1. TaNbSe in P4/nmm, no. 129: r2SCAN+rVV10 formation enthalpy -0.6 eV per atom
2. SrMnN2 in P21/c, no. 14: DFT (r2SCAN) formation enthalpy -0.8 eV per atom
3. wurtz-stannite Cu2CdSiS4: an optimally tuned hybrid with spin-orbit coupling calculated band gap 2.6 eV; vs expt.: band gap 2.45 eV (orthorhombic)
4. K2AgVSe4 in Fddd, no. 70: r2SCAN+rVV10 mass density 4.10 g/cc, E_compound − E_competing phases -21 meV atom⁻¹, E_coh 3.58 eV per atom
5. Zr3NiO in Cmcm, no. 63: DFT (r2SCAN) calculated band gap 0.0 eV
6. TiNiSi-type LaPdSn, (201) surface: r2SCAN+rVV10 surface energy σ 1.2 J m-2
7. K2Pb(SeO4)2 in R-3m, no. 166: r2SCAN+rVV10 V/N 15 Å3/atom
8. Sm2ErSi2 in P4/mbm, no. 127: DFT (r2SCAN) (remark: 4f moments left out; the magnetic order is undecided) magnetic moment per atom 0.1 μB/atom
9. Zn2TiON2 in Cmc21, no. 36: hybrid DFT (HSE06) calculated direct gap Eg^dir 3.37 eV
10. AgCdAlTe3 in I-42d, no. 122, (110) surface: DFT (r2SCAN) valence band maximum below the vacuum level 5.6 eV
11. YCoNi4 in P-6m2, no. 187: DFT (r2SCAN) calculated band gap 0.0 eV
12. ordered Mg0.25Hg0.75Te in P-43m, no. 215: r2SCAN+rVV10 compression modulus 42 GPa
13. Ba2HfO4 in Pbam, no. 55: r2SCAN+rVV10 G 46 GPa, Young's modulus E 120 GPa
14. Mg2GaPN4 in Pmn21, no. 31: DFT (r2SCAN) depth of the hole polaron level 0.75 eV, EST(h⁺) 0.16 eV
15. Cs8MnAu8I15Br8 in P1: HSEsol mass density 5.61 g/cc, E_compound − E_competing phases 48 meV atom⁻¹
16. Ga4SnSb2Te in I-42m, no. 121: the study of doping limits (r2SCAN, against HSE06's band edges) n-type dopability limit below the conduction-band minimum (CBM) 0.36 eV, Fermi-level limit for hole doping, measured upward from the top of the valence band 0.10 eV, lesser of the p-type doping limit above EV and the n-type doping limit below EC 0.10 eV
17. CaYBiSe4 in P2/m, (111) surface: r2SCAN+rVV10 valence band maximum below the vacuum level 4.8 eV
18. In3PS2 in Immm, (011) surface: RPBE RPBE-calculated adsorption energy E_ads for OH -0.02 eV
19. chalcopyrite ZnGeSb2 in I-42d, no. 122: HSEsol formation enthalpy 0.0 eV per atom
20. CuIn2Se3Br in P1, no. 1: hybrid DFT (HSE06) calculated direct gap Eg^dir 1.57 eV, calculated band gap with SOC 1.53 eV
21. Hf5Ge2Sb2 in Cmce, no. 64: DFT (r2SCAN) magnetic moment per atom 0.0 μB/atom
22. niobium arsenide (NbAs) in I41md, no. 109: r2SCAN+rVV10 G 99 GPa, Young's modulus E 250 GPa
23. AgTe3 in Im-3m, no. 229: r2SCAN+rVV10 formation enthalpy 0.0 eV per atom
24. AgRhTe4 in P2/m, (100) surface: r2SCAN+rVV10 work function 5.2 eV